Relaxed structures from a DFT study of Ta on Hf's site next to Zr on Hf's site in HfO2 (Pca21)

They can include metastable forms, forms that only their symmetry keeps from distorting, and reference structures, such as a clean host or a free molecule. Many lattices were held, and may come from another functional. Learned potentials proposed many of the starting structures, and made any amorphous part.

A supercell with the defect (46 Hf, 96 O, 1 Ta and 1 Zr atoms, charge -1, net moment 2 μB), relaxed in HSE06:
144
Lattice="-5.2461 -10.0602 5.0588 -5.2461 5.0301 -10.1176 5.2461 -5.0301 -10.1176" pbc="T T T"
Hf -0.172 -1.17 -17.699
O -1.416 -4.841 -16.435
O -1.41 0.189 -16.44
O -0.707 -2.171 -15.891
Hf -2.452 -6.216 -15.174
Hf 0.169 -3.865 -15.175
Hf -2.447 -1.173 -15.17
O -3.839 -5.219 -13.914
O -1.218 -4.842 -13.91
O -3.836 -0.198 -13.912
O -1.212 0.179 -13.913
O -4.54 -7.886 -13.367
O -1.922 -7.2 -13.36
O -4.539 -2.862 -13.363
O 0.705 -2.862 -13.364
O -1.917 -2.174 -13.363
Hf -2.799 -8.889 -12.637
Hf -5.425 -6.204 -12.641
Hf -0.176 -6.206 -12.644
Hf -2.8 -3.86 -12.641
Hf 2.449 -3.86 -12.647
Hf -0.175 -1.178 -12.642
Hf -2.804 1.172 -12.633
O -4.039 -10.242 -11.376
O -1.42 -9.866 -11.377
O -4.035 -5.218 -11.383
O 1.217 -5.216 -11.383
O -1.408 -4.841 -11.382
O 3.847 -4.841 -11.382
O -4.032 -0.2 -11.38
O -1.408 0.176 -11.385
O -3.333 -7.885 -10.831
O -5.96 -7.203 -10.845
O -0.709 -7.196 -10.833
O -3.322 -2.866 -10.831
O 1.918 -2.862 -10.831
O -5.946 -2.176 -10.842
O -0.702 -2.175 -10.834
O -3.316 2.15 -10.817
Hf -2.453 -11.233 -10.111
Hf -5.079 -8.877 -10.105
Hf 0.173 -8.882 -10.112
Hf -2.451 -6.2 -10.111
Hf 2.804 -6.201 -10.106
Hf -5.082 -3.86 -10.108
Hf 0.178 -3.855 -10.109
Hf -2.45 -1.177 -10.108
Hf -5.067 1.171 -10.108
O -3.841 -10.246 -8.852
O -1.216 -9.87 -8.855
O -3.834 -5.217 -8.856
O -6.453 -4.87 -8.872
O -1.211 -4.843 -8.854
O 4.038 -4.84 -8.853
O -3.836 -0.192 -8.851
O -1.21 0.184 -8.858
O 1.412 -5.211 -8.85
O -6.458 0.206 -8.844
O -1.927 -12.223 -8.303
O -4.539 -7.885 -8.306
O 0.707 -7.881 -8.301
O -7.161 -7.221 -8.311
O -1.916 -7.197 -8.305
O 3.324 -7.19 -8.293
O -4.532 -2.866 -8.301
O 0.706 -2.858 -8.299
O -7.143 -2.151 -8.316
O -1.909 -2.172 -8.303
O -4.544 2.171 -8.298
Hf -0.171 -11.228 -7.584
Hf -2.801 -8.884 -7.585
Hf 2.451 -8.885 -7.583
Hf -5.436 -6.191 -7.58
Hf -0.171 -6.199 -7.58
Ta -8.087 -3.895 -7.574
Hf -2.796 -3.857 -7.582
Hf 2.449 -3.849 -7.573
Hf -5.442 -1.194 -7.58
Hf -0.172 -1.166 -7.573
Hf -2.799 1.173 -7.582
O -4.031 -10.252 -6.328
O 1.212 -10.244 -6.325
O -1.41 -9.868 -6.326
O -9.26 -5.278 -6.278
O -4.012 -5.228 -6.328
O 1.217 -5.215 -6.32
O -6.6 -4.828 -6.303
O -1.399 -4.837 -6.323
O -4.034 -0.184 -6.321
O -1.415 0.174 -6.335
O -0.71 -12.233 -5.782
O -3.324 -7.896 -5.779
O 1.917 -7.889 -5.771
O -5.958 -7.213 -5.789
O -0.702 -7.201 -5.783
O -8.59 -2.859 -5.787
O -3.327 -2.861 -5.777
O 1.917 -2.857 -5.765
O -5.943 -2.157 -5.75
O -0.702 -2.168 -5.766
O -3.333 2.17 -5.774
Hf 0.189 -13.921 -5.062
Hf -2.445 -11.236 -5.059
Hf -5.075 -8.889 -5.061
Hf 0.175 -8.885 -5.053
Hf -7.687 -6.19 -5.066
Hf -2.447 -6.201 -5.059
Hf -5.071 -3.865 -5.059
Hf -2.451 -1.167 -5.054
Hf 0.178 -3.852 -5.041
O -3.84 -10.252 -3.801
O -1.212 -9.879 -3.802
O -9.078 -5.216 -3.78
O -3.833 -5.219 -3.796
O -6.456 -4.846 -3.783
O -1.217 -4.848 -3.796
O -3.85 -0.193 -3.795
O -1.249 0.193 -3.787
O -4.544 -7.886 -3.274
O -1.904 -7.208 -3.271
O -1.92 -12.229 -3.249
O -7.166 -7.202 -3.246
O -4.543 -2.861 -3.237
O 0.686 -2.897 -3.212
O -1.921 -2.175 -3.246
Hf -2.799 -8.882 -2.541
Hf -5.421 -6.21 -2.517
Hf -0.179 -6.205 -2.521
Hf -2.802 -3.86 -2.516
Hf -0.18 -1.171 -2.521
O -4.006 -10.24 -1.269
O -1.408 -9.86 -1.273
O -4.051 -5.193 -1.268
O -1.412 -4.851 -1.26
O -3.339 -7.83 -0.805
O -5.97 -7.194 -0.728
O -3.328 -2.851 -0.711
O -0.71 -2.177 -0.698
Hf -2.454 -11.211 0.023
Zr -5.038 -8.866 0.034
Hf -2.441 -6.221 0.035
O -3.914 -10.349 1.286
O -3.838 -5.199 1.261
O -4.553 -7.855 1.78

A supercell with the defect (46 Hf, 96 O, 1 Ta and 1 Zr atoms, charge -1), relaxed in HSE06:
144
Lattice="-5.2461 -10.0602 5.0588 -5.2461 5.0301 -10.1176 5.2461 -5.0301 -10.1176" pbc="T T T"
Hf -0.17 -1.158 -17.72
O -1.406 0.184 -16.452
O -1.403 -4.823 -16.423
O -0.707 -2.164 -15.891
Hf 0.18 -3.849 -15.181
Hf -2.446 -1.164 -15.168
Hf -2.42 -6.154 -15.132
O -3.828 -5.196 -13.904
O -1.202 -4.835 -13.902
O -3.84 -0.185 -13.903
O -1.212 0.182 -13.918
O -4.522 -7.869 -13.357
O 0.71 -2.858 -13.366
O -1.919 -2.169 -13.361
O -1.907 -7.186 -13.339
O -4.55 -2.858 -13.347
Hf -2.819 -8.878 -12.654
Hf -5.422 -6.217 -12.65
Hf 2.451 -3.853 -12.652
Hf -0.162 -6.211 -12.635
Hf -2.801 -3.845 -12.623
Hf -0.174 -1.173 -12.645
Hf -2.811 1.175 -12.622
O -4.036 -10.246 -11.379
O -1.415 -9.862 -11.395
O -4.034 -5.23 -11.38
O 1.212 -5.211 -11.383
O 3.81 -4.892 -11.408
O -1.407 -4.837 -11.379
O -4.051 -0.213 -11.378
O -1.404 0.174 -11.393
O -5.971 -7.219 -10.86
O -3.329 -7.892 -10.824
O -0.699 -7.187 -10.824
O -3.322 -2.863 -10.829
O 1.924 -2.863 -10.841
O -5.973 -2.19 -10.797
O -0.7 -2.173 -10.837
O -3.302 2.081 -10.773
Hf -2.453 -11.224 -10.131
Hf -5.076 -8.883 -10.114
Hf 0.177 -8.879 -10.115
Hf -2.445 -6.201 -10.113
Hf 2.796 -6.211 -10.105
Hf -5.078 -3.881 -10.107
Hf 0.177 -3.858 -10.113
Hf -2.453 -1.172 -10.113
Hf -5.087 1.147 -10.094
O -3.839 -10.249 -8.857
O -1.222 -9.865 -8.868
O 1.408 -5.218 -8.851
O -6.366 -4.966 -8.949
O 4.012 -4.865 -8.871
O -1.214 0.18 -8.865
O -3.792 -5.212 -8.846
O -1.2 -4.839 -8.849
O -3.842 -0.213 -8.847
O -6.463 0.134 -8.826
O -1.909 -12.228 -8.319
O -4.544 -7.882 -8.318
O 0.707 -7.869 -8.295
O -7.174 -7.22 -8.299
O -1.914 -7.195 -8.301
O 3.337 -7.22 -8.312
O -4.55 -2.88 -8.292
O 0.709 -2.861 -8.306
O -1.914 -2.174 -8.309
O -4.555 2.155 -8.292
O -7.225 -2.226 -8.208
Hf -0.194 -11.205 -7.593
Hf -2.808 -8.873 -7.593
Hf 2.454 -8.881 -7.572
Hf -5.43 -6.181 -7.593
Hf -0.17 -6.194 -7.577
Hf -2.791 -3.857 -7.579
Hf 2.459 -3.855 -7.589
Hf -5.443 -1.219 -7.559
Hf -0.174 -1.179 -7.585
Hf -2.811 1.162 -7.592
Ta -8.343 -3.821 -7.407
O -6.679 -4.812 -6.371
O 1.223 -10.262 -6.316
O -4.028 -10.246 -6.332
O -1.406 -9.839 -6.339
O -9.169 -5.438 -6.253
O -4.036 -5.217 -6.321
O 1.219 -5.215 -6.318
O -1.408 -4.837 -6.313
O -4.035 -0.191 -6.325
O -1.411 0.182 -6.342
O -0.718 -12.197 -5.815
O -3.329 -7.887 -5.783
O 1.917 -7.888 -5.762
O -5.949 -7.206 -5.783
O -0.7 -7.191 -5.769
O -3.33 -2.857 -5.776
O 1.923 -2.863 -5.771
O -0.707 -2.174 -5.779
O -3.329 2.168 -5.776
O -8.493 -2.87 -5.69
O -5.925 -2.134 -5.719
Zr 0.204 -13.942 -5.158
Hf -2.437 -11.234 -5.071
Hf -5.073 -8.89 -5.06
Hf 0.175 -8.878 -5.051
Hf -2.449 -6.201 -5.052
Hf -5.084 -3.857 -5.064
Hf -2.446 -1.175 -5.054
Hf -7.666 -6.233 -5.049
Hf 0.188 -3.848 -5.038
O -3.843 -10.259 -3.803
O -1.208 -9.884 -3.818
O -9.077 -5.231 -3.775
O -3.832 -5.217 -3.791
O -6.456 -4.849 -3.811
O -1.211 -4.843 -3.776
O -3.83 -0.187 -3.795
O -1.207 0.215 -3.814
O -1.92 -12.233 -3.269
O -4.547 -7.892 -3.27
O -1.915 -7.217 -3.268
O -1.912 -2.168 -3.251
O -7.161 -7.212 -3.223
O -4.537 -2.867 -3.24
O 0.713 -2.835 -3.244
Hf -2.796 -8.901 -2.551
Hf -5.419 -6.201 -2.528
Hf -0.202 -6.214 -2.495
Hf -2.791 -3.865 -2.508
Hf -0.183 -1.142 -2.511
O -4.033 -10.266 -1.251
O -1.42 -9.879 -1.299
O -4.053 -5.223 -1.253
O -1.445 -4.883 -1.233
O -3.333 -7.895 -0.804
O -5.97 -7.199 -0.745
O -3.339 -2.856 -0.726
O -0.713 -2.205 -0.718
Hf -2.43 -11.222 0.024
Hf -5.072 -8.867 -0.035
Hf -2.497 -6.276 0.083
O -3.844 -10.169 1.317
O -3.834 -5.144 1.267
O -4.455 -7.697 1.592
